Ca₂Pt₂Ge (C2/c), (111) facet / DFT-LDA / workfunction 2.88 eV
MgSi (P2₁/m), (013) facet / r2SCAN meta-GGA / workfunction 4.25 eV
Co₂Be (I4/mmm), (103) facet / r2SCAN meta-GGA / workfunction 5.07 eV
V₆Si₅ (Ibam), (121) facet / DFT (PBEsol) / workfunction 4.26 eV
FeCoSi (Pnma), (100) surface / r2SCAN meta-GGA / workfunction 4.41 eV
PbTe2 (I4/mcm), (112) surface / r²SCAN+rVV10 / workfunction 4.33 eV
ScIr₃B (Pm3̄m), (210) facet / r²SCAN+rVV10 / workfunction 4.55 eV
CsCu₄S₃ (P4/mmm), (102) facet / r2SCAN meta-GGA / workfunction 4.21 eV
Ac₂InTe (P4/mmm), (110) facet / r2SCAN meta-GGA / workfunction 3.23 eV
ThNiSn (F4̄3m), (100) facet, spin polarisation off / r2SCAN meta-GGA / workfunction 3.61 eV
Zr₅GaSn₃ (P6₃/mcm), (112̄0) facet / DFT (PBEsol) / workfunction 4.06 eV
zinc-blende FeN (F-43m), (110) surface, no spin / r2SCAN meta-GGA / workfunction 4.95 eV
Cr2B (Fddd), (010) surface / r2SCAN meta-GGA / workfunction 3.95 eV; vs experiment: Cr2B (Fddd): work function = 2.46 eV (extrapolated to 0 K from linear high-temperature dependence)
Sc₄Pd₃In (R3̄m), (011̄8) facet / r2SCAN meta-GGA / workfunction 3.74 eV
NbW₂O₈ (P2₁/m), (100) facet / r²SCAN+rVV10 / workfunction 5.94 eV
Ta2FeAl3 (P63/mmc), (11-20) surface / r2SCAN meta-GGA / workfunction 4.28 eV
LaPd₅ (P6/mmm), (112̄0) facet / r2SCAN meta-GGA / workfunction 4.24 eV
Zr₅N₂ (C2/c), (510) facet / r2SCAN meta-GGA / workfunction 3.85 eV
Zr₂Cu₂In (P4₂/mnm), (112) facet / r2SCAN meta-GGA / workfunction 3.90 eV
Hf₂Zr₆N (P3̄m1), (101̄0) facet / r2SCAN meta-GGA / workfunction 3.56 eV
CaMgSi (Pnma), (001) facet / DFT (PBEsol) / workfunction 2.60 eV
Sc₂Pt (Pnma), (010) facet / r2SCAN meta-GGA / workfunction 3.46 eV
Os3PtAl4 (P4/mmm), (001) surface / r2SCAN meta-GGA / workfunction 4.45 eV
Ca2Pd2Ag (Immm), (112) surface / r2SCAN meta-GGA / workfunction 3.26 eV